At the HSE06 level, Co2AlGe2 in P-3m1, #164 (+2% biaxial strain in the (0001) plane, other dimensions held) (remark: without LO-TO splitting) shows a highest Γ-point phonon frequency of 328 cm^-1.

According to r2SCAN+rVV10, Ge4SF6 in R3 (at 3 GPa) has a calculated minimum direct band gap of 3.298 eV.

According to HSE12s, ordered Ge2.5Si0.5N4 in F-43m, #216 (+0.75% biaxial strain in the (111) plane) has a calculated bandgap energy of 3.33 eV.

According to r2SCAN, CrSbF6 in R-3, #148 (+4.5% shear strain between [1-100] and [0001]) (remark: doubtful: it relaxed to a cell whose proportions differ from the given one's by over 8%) has a lowest optical phonon frequency at Γ (imaginary shown as negative) of 109.4 cm^-1.